{"compound": "IrN3F3(011) slab", "space_group": "P2_12_12_1", "method": "r2SCAN", "ΔE_ads of undissociated H2 at the r²SCAN level [eV]": -1.33}
{"compound": "Mg7AlO7", "space_group": "P4/mmm", "method": "r2SCAN", "enthalpy of formation [eV atom⁻¹]": -2.66}
{"compound": "LiVO3", "space_group": "P2_1/c", "method": "r2SCAN+U", "volume [Å³/atom]": 11.7}
{"compound": "InBrF2(010) slab", "space_group": "Cc", "method": "band alignment in G0W0 (on r2SCAN's bands)", "E_vac − E_VBM at the G0W0 level [eV]": 10.18, "G0W0 electron affinity of the most stable surface [eV]": 5.97}